DFT results

tetragonal Pb4ZrTi3O12 in I4mm, #107; Boltzmann equation in r2SCAN; r2SCAN Boltzmann-transport lattice thermal conductivity anisotropy (highest/lowest direction) at 300 K 1.65; lattice thermal conductivity along the least conductive direction at 300 K (BTE, r2SCAN) 1.43 W/(m·K); mean relative spectral width of the phonon modes at 300 K from Boltzmann transport theory at the r²SCAN level 5.60 %; orientationally averaged κ_lat at 300 K from r2SCAN 2.06 W/(m·K)
ZnInSbSe in R3m; Boltzmann equation in r2SCAN+rVV10 (remark: without scattering by electrons); r2SCAN Boltzmann-transport lattice thermal conductivity anisotropy (highest/lowest direction) at 300 K 1.00; lattice thermal conductivity along the least conductive direction at 300 K (BTE, r2SCAN) 3.78 W/(m·K); mean phonon thermal conductivity κph at 300 K calculated using r2SCAN with van der Waals corrections 3.78 W/(m·K)